Simulation summary

compound	method	remark	ΔE_rxn (species adsorbed separately) [eV]
*CH3NC(CH3)NCH → *CH3NC(CH3)NC + *H over Ru(0001)	r²SCAN+rVV10//rev-vdW-DF2	not checked against measurements	-0.23